Within LDA, AgCo₂La (#123) is found to have an atomic volume of 15.6 Å³/atom.

Within r2SCAN+D3(BJ), tantalum tetrafluoride (TaF₄) (#139) is found to have an atomic volume of 13.0 Å³/atom.